gaseous NiCl2(NMe3) (name: dichloro(trimethylamine)nickel) was studied in binary-encounter-Bethe (BEB) theory on Hartree-Fock orbitals with an ωB97M-V threshold (remark: not checked against measurements; its ionization threshold is unsure), where its total electron-impact ionization cross section Q_ion(10 eV) equals 0.0105 Å² and its total electron-impact ionization cross section Q_ion(12 eV) equals 0.311 Å². gaseous Pd(OH) (name: hydroxopalladium) was studied in binary-encounter-Bethe (BEB) theory on G0W0 levels//ωB97X-D3(BJ) (remark: not checked against measurements), where its total electron-impact ionization cross section Q_ion(10 eV) equals 0.158 Å², its total electron-impact ionization cross section Q_ion(12 eV) equals 0.899 Å², its total electron-impact ionization cross section Q_ion(15 eV) equals 2.27 Å², its total electron-impact ionization cross section Q_ion(20 eV) equals 4.27 Å², its total electron-impact ionization cross section Q_ion(30 eV) equals 6.74 Å² and its total electron-impact ionization cross section Q_ion(50 eV) equals 8.78 Å². gaseous RuOBr2 (name: dibromooxoruthenium) was studied in binary-encounter-Bethe (BEB) theory on G0W0 levels//ωB97X-D3(BJ) (remark: not checked against measurements; a ground state's spin is unsure), where its total electron-impact ionization cross section Q_ion(10 eV) equals 0.0513 Å², its total electron-impact ionization cross section Q_ion(12 eV) equals 0.761 Å², its total electron-impact ionization cross section Q_ion(15 eV) equals 3.01 Å², its total electron-impact ionization cross section Q_ion(20 eV) equals 6.53 Å², its total electron-impact ionization cross section Q_ion(30 eV) equals 11.0 Å² and its total electron-impact ionization cross section Q_ion(50 eV) equals 14.3 Å². gaseous cyclohexene was studied in binary-encounter-Bethe (BEB) theory on G0W0 levels//ωB97X-D3(BJ) (remark: not checked against measurements), where its total electron-impact ionization cross section Q_ion(10 eV) equals 0.118 Å², its total electron-impact ionization cross section Q_ion(12 eV) equals 0.586 Å², its total electron-impact ionization cross section Q_ion(15 eV) equals 2.23 Å², its total electron-impact ionization cross section Q_ion(20 eV) equals 5.83 Å², its total electron-impact ionization cross section Q_ion(30 eV) equals 11.2 Å² and its total electron-impact ionization cross section Q_ion(50 eV) equals 15.4 Å². Within binary-encounter-Bethe (BEB) theory on G0W0 levels//ωB97X-D3(BJ), gaseous HiPr-fmd (name: N,N'-diisopropylformamidine) (remark: not checked against measurements) is found to have a total electron-impact ionization cross section Q_ion(10 eV) of 0.327 Å², a total electron-impact ionization cross section Q_ion(12 eV) of 0.951 Å², a total electron-impact ionization cross section Q_ion(15 eV) of 3.30 Å², a total electron-impact ionization cross section Q_ion(20 eV) of 8.75 Å², a total electron-impact ionization cross section Q_ion(30 eV) of 16.8 Å² and a total electron-impact ionization cross section Q_ion(50 eV) of 23.5 Å². gaseous MnCp(CO)2(PF3) (name: dicarbonyl(cyclopentadienyl)(trifluorophosphine)manganese) was studied in binary-encounter-Bethe (BEB) theory on G0W0 levels//ωB97X-D3(BJ) (remark: not checked against measurements), where its total electron-impact ionization cross section Q_ion(10 eV) equals 0.468 Å², its total electron-impact ionization cross section Q_ion(12 eV) equals 1.34 Å², its total electron-impact ionization cross section Q_ion(15 eV) equals 2.97 Å², its total electron-impact ionization cross section Q_ion(20 eV) equals 7.60 Å², its total electron-impact ionization cross section Q_ion(30 eV) equals 15.9 Å² and its total electron-impact ionization cross section Q_ion(50 eV) equals 23.8 Å². gaseous Zr(OMe)4(SMe2) (name: (dimethyl sulfide)tetramethoxozirconium) was studied in binary-encounter-Bethe (BEB) theory on G0W0 levels//ωB97X-D3(BJ) (remark: not checked against measurements), where its total electron-impact ionization cross section Q_ion(10 eV) equals 0.240 Å², its total electron-impact ionization cross section Q_ion(12 eV) equals 1.91 Å², its total electron-impact ionization cross section Q_ion(15 eV) equals 5.12 Å², its total electron-impact ionization cross section Q_ion(20 eV) equals 12.9 Å², its total electron-impact ionization cross section Q_ion(30 eV) equals 23.9 Å² and its total electron-impact ionization cross section Q_ion(50 eV) equals 33.2 Å². gaseous V(OMe)4 (name: tetramethoxovanadium) was studied in binary-encounter-Bethe (BEB) theory on G0W0 levels//ωB97X-D3(BJ) (remark: not checked against measurements), where its total electron-impact ionization cross section Q_ion(10 eV) equals 0.0775 Å², its total electron-impact ionization cross section Q_ion(12 eV) equals 0.816 Å², its total electron-impact ionization cross section Q_ion(15 eV) equals 2.73 Å², its total electron-impact ionization cross section Q_ion(20 eV) equals 7.58 Å², its total electron-impact ionization cross section Q_ion(30 eV) equals 14.8 Å² and its total electron-impact ionization cross section Q_ion(50 eV) equals 21.4 Å². gaseous NbFCl2 (name: dichlorofluoroniobium) was studied in binary-encounter-Bethe (BEB) theory on G0W0 levels//ωB97X-D3(BJ) (remark: not checked against measurements), where its total electron-impact ionization cross section Q_ion(10 eV) equals 0.194 Å², its total electron-impact ionization cross section Q_ion(12 eV) equals 0.503 Å², its total electron-impact ionization cross section Q_ion(15 eV) equals 2.12 Å², its total electron-impact ionization cross section Q_ion(20 eV) equals 5.11 Å², its total electron-impact ionization cross section Q_ion(30 eV) equals 9.03 Å² and its total electron-impact ionization cross section Q_ion(50 eV) equals 12.1 Å². Within binary-encounter-Bethe (BEB) theory on G0W0 levels//ωB97X-D3(BJ), gaseous Hf(OMe)4(OH2) (name: aquatetramethoxohafnium) (remark: not checked against measurements) is found to have a total electron-impact ionization cross section Q_ion(10 eV) of 0.0187 Å², a total electron-impact ionization cross section Q_ion(12 eV) of 1.14 Å², a total electron-impact ionization cross section Q_ion(15 eV) of 3.33 Å², a total electron-impact ionization cross section Q_ion(20 eV) of 8.97 Å², a total electron-impact ionization cross section Q_ion(30 eV) of 17.3 Å² and a total electron-impact ionization cross section Q_ion(50 eV) of 24.7 Å². gaseous WF2Cl (name: chlorodifluorotungsten) was studied in binary-encounter-Bethe (BEB) theory on Hartree-Fock orbitals with an ωB97M-V threshold (remark: not checked against measurements), where its total electron-impact ionization cross section Q_ion(10 eV) equals 0.0671 Å². gaseous GaBr3(py) (name: tribromo(pyridine)gallium) was studied in binary-encounter-Bethe (BEB) theory on G0W0 levels//ωB97X-D3(BJ) (remark: not checked against measurements), where its total electron-impact ionization cross section Q_ion(10 eV) equals 0.0194 Å², its total electron-impact ionization cross section Q_ion(12 eV) equals 1.92 Å², its total electron-impact ionization cross section Q_ion(15 eV) equals 6.08 Å², its total electron-impact ionization cross section Q_ion(20 eV) equals 12.5 Å², its total electron-impact ionization cross section Q_ion(30 eV) equals 21.0 Å² and its total electron-impact ionization cross section Q_ion(50 eV) equals 27.3 Å².